Simulation summary

| crystal | symmetry | system | method | remark | result |
|---|---|---|---|---|---|
| monoclinic CuNb₃O₈ | P2₁/c, No. 14 | - | r2SCANh | - | total magnetic moment per atom 0.00 μ_B/atom |
| tetragonal Hf₃Zr₂Si₄ (201) surface | P4₁2₁2, No. 92 | - | DFT (r2SCAN) | - | E_vac − E_F 4.11 eV |
| tetragonal MgNbPt₂ | P4/mmm, No. 123 | - | DFT (r2SCAN) | - | total magnetic moment per atom 0.00 μ_B/atom |
| orthorhombic Mg₂CdTe₃ | Cmc2₁, No. 36 | - | DFT (r2SCAN) | - | ε_elec from r2SCAN 5.60 |
| tetragonal Ca₄ZnIn₃ (110) surface | P4/mmm, No. 123 | - | RPBE | on (110), nearest to In | E_ads(dissociated H₂, adjacent fragments, RPBE) -0.19 eV |
| orthorhombic Cu₂GeTeSe₂ | Imm2, No. 44 | - | DFT (r2SCAN) | - | D_calc 5.79 g/cc; energy above the convex hull of competing phases 11 meV/atom; cohesive energy per atom 3.40 eV/atom |
| cubic CoPt₃ (111) surface | Pm3̄m, No. 221 | - | DFT (r2SCAN) | - | ΔE_ads(CH₃) at the r²SCAN level 0.49 eV |
| tetragonal Ti₈NiZn₃ (106) surface | P4/mmm, No. 123 | NM calculation | DFT (r2SCAN) | - | surface formation energy 2.02 J m⁻² |
| monoclinic Cs₃BP₂ (001) surface | C2/c, No. 15 | - | DFT (r2SCAN) | - | surface formation energy 0.22 J m⁻² |
| Li2Fe2W3O12 | Pbcn | (100) surface | DFT (r2SCAN) | - | energy of adsorption of H₂O at a metal or metalloid ion site -0.63 eV; energy of adsorption of CO at a metal or metalloid ion site -0.21 eV; adsorption energy difference (CO minus H₂O) at a metal or metalloid cation site 0.42 eV |
| orthorhombic KSrMnO₄ | P2₁2₁2₁, No. 19 | - | r2SCAN+U | - | formation energy -2.24 eV/atom |
| tetragonal ordered InAs₀.₅P₀.₅ | P4̄m2, No. 115 | Cu interstitial | r2SCAN+rVV10 | may include the filling of a band | E_bind (single Cu interstitial) -1.92 eV |
| orthorhombic Ac₂H₃As₃O₉ | Pnma, No. 62 | - | DFT (r2SCAN) | - | D_calc 5.60 g/cc; energy above the convex hull of competing phases 195 meV/atom; cohesive energy per atom 4.72 eV/atom |
| tetragonal zinc orthostannate | P4₁22, No. 91 | - | hybrid DFT (HSE06) | - | total magnetic moment per atom 0.00 μ_B/atom |
| rhombohedral Al₃O₃N | R3̄m, No. 166 | - | DD-RSH-CAM | - | calculated bandgap 7.31 eV |
| α-bismuth oxide | P2₁/c, No. 14 | - | DFT (r2SCAN) | - | m*_DOS,e 1.41 m_0; hole density-of-states effective mass 2.07 m_0; smallest vertical gap to the next band up among states near the conduction band edge 0.10 eV; minimum directional electron effective mass 0.54 m_0; heaviest principal electron mass 1.43 m_0; splitting between the spin-up and spin-down conduction band minima 0.00 eV |
| rhombohedral Li₂MnBr₆ | R3̄, No. 148 | - | r2SCAN+rVV10 | - | bulk modulus B_0 19 GPa |
| monoclinic Pd₆P (021) surface | P2₁/c, No. 14 | - | DFT (r2SCAN) | - | E_vac − E_F 4.99 eV |
| monoclinic Ba₈Bi₄O₁₇ | Cm, No. 8 | - | DFT (r2SCAN) | - | electron polaron level below the CBM 1.06 eV; self-trapping energy E_ST for electrons 0.48 eV; depth of the self-trapped electron level on Bi 1.06 eV |
| hexagonal BaAuGa (112̄4) surface | P6₃/mmc, No. 194 | - | DFT (r2SCAN) | - | E_vac − E_F 2.82 eV |
| triclinic Ba₁₈Sr₃₅PbO₅₄ | P1, No. 1 | - | DFT (r2SCAN) | - | total magnetic moment per atom 0.00 μ_B/atom |
| Ta3O8 | Pmma | (001) surface | DFT (r2SCAN) | - | surface formation energy 0.69 J m⁻² |
| trigonal Sr₇YBi₁₆O₄₈ | P3̄1m, No. 162 | - | hybrid DFT (HSE06) | - | calculated bandgap 0.00 eV |
| trigonal NaMg₃Ga₈ (0001) surface | P3m1, No. 156 | - | RPBE | relaxed again to a volume 10% larger than its try's | E_ads(H) from RPBE 0.18 eV |